DFT results

Q: What does HSE06 hybrid DFT give for n-type conduction in orthoenstatite magnesium metasilicate?
A: The Seebeck coefficient at 900 K (doping 1e+18 per cm³) is -529 μV/K, the Seebeck coefficient at 900 K (doping 1e+19 per cm³) is -333 μV/K and the Seebeck coefficient at 900 K (doping 1e+20 per cm³) is -151 μV/K.

Q: What does r2SCAN meta-GGA give for Sr<sub>8</sub>ZnIn<sub>2</sub> (C2/m, #12)?
A: The quadrupole coupling size (In) is 153 MHz and the highest NQR line (In) is 24.5 MHz.

Q: What does r²SCAN + spin-orbit coupling give for CsCr<sub>3</sub>Se<sub>3</sub> (P6<sub>3</sub>/m, #176)?
A: The orbital moments (spins along c, Se) is 0.004 μB.

Task: estimate the r²SCAN + spin-orbit coupling result for Mn<sub>7</sub>SnN<sub>2</sub> (P4/mmm, #123).
Answer: magnetic anisotropy constant -0.012 MJ/m³, magnetic anisotropy energy -0.0013 meV per magnetic atom and spin magnetisation 0.33 T

Task: estimate the r2SCAN meta-GGA result for Au-197 Moessbauer spectrometry of MoPd<sub>2</sub>Au (P4/mmm, #123).
Answer: quadrupole splitting (Au) 1.12 mm/s, field gradient Vzz (Au) 10.6 ×10²¹ V/m² and field gradient's asymmetry (Au) 0.00

Q: What does r2SCAN meta-GGA give for LiPdAu<sub>2</sub>O<sub>4</sub> (C2/m, #12)?
A: The field gradient Vzz (Au) is -25.3 ×10²¹ V/m² and the field gradient's asymmetry (Au) is 0.20.

Task: estimate the r²SCAN + spin-orbit coupling result for ScMn4P2 (P42/mnm).
Answer: orbital moments (spins along c, Mn) 0.020 μB and orbital moments (spins along a, Mn) 0.012 μB

Q: What does r²SCAN+rVV10 with HSE06 band edges give for tetragonal BiOCl(001) on a rhombohedral BaTiO<sub>3</sub>(11-20) substrate (remark: this method missed its lab check)?
A: The conduction offset (film less substrate) is -1.27 eV.

Q: What does r²SCAN + spin-orbit coupling give for indium monosulfide (P-6m2, #187)?
A: The undoped Seebeck coefficient with scattering by density of states (600 K) is -995 μV/K.

Task: estimate the r²SCAN + spin-orbit coupling result for Sc<sub>2</sub>MnNi<sub>9</sub> (P4/mmm, #123).
Answer: magnetic anisotropy constant -0.27 MJ/m³ and magnetic anisotropy energy -0.040 meV per magnetic atom

Task: estimate the r2SCAN meta-GGA result for Sc<sub>5</sub>InSi<sub>2</sub> (I4/mcm, #140).
Answer: Curie Weiss temperature 19 K

Q: What does r²SCAN with HSE06 band edges give for C<sub>N</sub> in Hf<sub>2</sub>ON<sub>2</sub> (I4/mmm, #139) (at the allowed chemical potentials that minimize its formation energy)?
A: The formation energy with Fermi level at valence band top (charge +2) is 2.31 eV, the formation energy with Fermi level at valence band top (charge 0) is 2.94 eV and the formation energy with Fermi level at valence band top (charge -1) is 3.96 eV.

Task: estimate the r²SCAN+rVV10 result for Cs<sub>4</sub>U<sub>3</sub>S<sub>10</sub> (Cmcm, #63).
Answer: cohesive energy 4.66 eV/atom and density 5.03 g/cm³

Q: What does r2SCAN meta-GGA give for Zr<sub>2</sub>AuAl (I4/mmm, #139)?
A: The field gradient Vzz (Au) is -6.35 ×10²¹ V/m² and the field gradient's asymmetry (Au) is 0.00.

Q: What does r²SCAN+rVV10 with HSE06 band edges give for Gd on Hg's site in MgHg2S3 (Imm2) (remark: 4f levels left out)?
A: The transition level above valence band (+1/0) is 1.53 eV and the transition level below conduction band (+1/0) is 0.01 eV.

Q: What does r2SCAN meta-GGA give for NbPd4Pt4 (I4/mmm)?
A: The field gradient Vzz (Pt) is -8.89 ×10²¹ V/m² and the field gradient's asymmetry (Pt) is 0.11.

Q: What does r2SCAN meta-GGA give for the 193Ir Mössbauer spectrum of AgIrO4 (P-1)?
A: The quadrupole splitting (Ir) is 0.94 mm/s, the field gradient Vzz (Ir) is 5.68 ×10²¹ V/m² and the field gradient's asymmetry (Ir) is 0.65.

Task: estimate the r²SCAN + spin-orbit coupling result for ZrGeTe (P4/nmm, #129) (remark: The undoped crystal's own electrons and holes change the coefficient by 10 μV/K or more up to 10²¹ per cm³ at 300 K, up to 10²¹ at 600 K and up to 10²¹ at 900 K, and the second set's often at heavier doping and lower temperature too. Those values, of which some even have their sign reversed, hang on the overlap, and on giving electrons and holes the same relaxation time. r2SCAN can close a real gap. HSE06 gives these bands no gap).
Answer: undoped Seebeck coefficient (300 K) 0 μV/K, undoped Seebeck coefficient (600 K) -1 μV/K and undoped Seebeck coefficient (900 K) 1 μV/K

Task: estimate the r²SCAN+rVV10 and r²SCAN result for claudetite (arsenic trioxide).
Answer: hole polaron mass 7.3 m_e

Q: What does r2SCAN meta-GGA give for La<sub>2</sub>AuGa (P4/mmm, #123)?
A: The quadrupole coupling size (Au) is 17.1 MHz and the highest NQR line (Au) is 8.54 MHz.

Q: What does r2SCAN meta-GGA give for InGa<sub>2</sub>N<sub>3</sub> (Cc, #9) (remark: signs depend on the cell's orientation)?
A: The second-harmonic coefficient (d12) is -2.80 pm/V, the second-harmonic coefficient (d32) is 2.28 pm/V, the second-harmonic coefficient (d33) is 1.84 pm/V, the second-harmonic coefficient (d31) is 1.78 pm/V, the second-harmonic coefficient (d11) is 1.69 pm/V and the second-harmonic coefficient (d13) is -0.11 pm/V.

Task: estimate the r²SCAN+rVV10 result for KOsCl<sub>6</sub> (R-3, #148).
Answer: quadrupole coupling size (Os) 26.1 MHz and highest NQR line (Os) 13.0 MHz

Q: What does r²SCAN+rVV10 shifted to the HSE06 gap give for Cs(O<sub>2</sub>)<sub>4</sub> (Immm, #71)?
A: The refractive index at 589 nm is 4.17.

Q: What does HSE06 hybrid DFT give for the (Mg<sub>Al</sub> + N<sub>O</sub>) complex in rhombohedral lanthanum aluminate?
A: The binding energy (positive if they attract) (Fermi level at the valence band's top) is 0.87 eV, the binding energy (positive if they attract) (Fermi level at mid-gap) is -0.48 eV and the binding energy (positive if they attract) (Fermi level at the conduction band's bottom) is -0.48 eV.